1. SrSnSb (P4/nmm): r2SCAN+rVV10 average interband contribution to Im(ε) in the 800–2500 nm range 6.0
2. RbLiZnBr4 (P21/m): r2SCAN+rVV10 Li NQCC (absolute value) 0.071 MHz, max. NQR freq. (Li) 0.039 MHz, Vzz at the Zn nucleus -2.99 ×10²¹ V/m², quadrupole asymmetry parameter for zinc 0.93, Zn NQCC (absolute value) 8.82 MHz, max. NQR freq. (Zn) 2.36 MHz
3. Pd6Cu3Sn (P21/m): r²SCAN average Bader volume of Pd 15.9 Å³, average Bader volume of Cu 11.3 Å³, average Bader volume of Sn 15.3 Å³
4. Hf6Rh5Pd (Immm): r²SCAN unscreened Drude plasma energy 4.72 eV, minimum principal-axis bare plasma energy ħω_p,min 3.79 eV, lowest bulk plasmon energy 12.27 eV, LSPR quality factor −ε′/ε″ (λ = 633 nm) 0.72, solar absorptance of an opaque sample 37 %, daylight transmittance of a 10 nm film 51 %
5. BaCeW2N6 (Amm2): r²SCAN me* along a 0.17 m₀, electron effective mass along the b axis 0.20 m₀, c-axis electron effective mass 7.5 m₀
6. BiTi4N2S (P-6m2): r²SCAN width of the hyperbolic region 0.00 eV, average interband contribution to Im(ε) in the 800–2500 nm range 39
7. Ti8MnGa2 (Immm): r²SCAN DOS(EF) 0.59 per eV per atom
8. AgFeF5 (C2/c): r2SCAN+U electron effective mass along the b axis 2.2 m₀, me* (6° from [100]) 4.2 m₀, conduction-band effective mass at 6° from the normal to the (001) plane 43 m₀
9. PdTaF6 (C2/m): r2SCAN+rVV10 minimum Ta–F interatomic distance 1.89 angstrom, minimum Pd–F interatomic distance 2.24 angstrom
10. PdRh3Te8 (C2/m): r2SCAN+rVV10 real part of the relative permittivity at 633 nm -2.5, dielectric loss factor ε″ at 633 nm wavelength 22
11. α-ZrI2 (P21/m): HSE calculated direct gap Eg^dir 0.74 eV, calculated band gap with SOC 0.65 eV, calculated min. direct gap (incl. SOC) 0.74 eV [lab value: band gap = 0.1 eV (α (β-MoTe2 type), approximate, electrical)]
12. Mg7Ag2Zn2 (Imm2): r²SCAN width of the hyperbolic region 0.00 eV, average interband contribution to Im(ε) in the 800–2500 nm range 62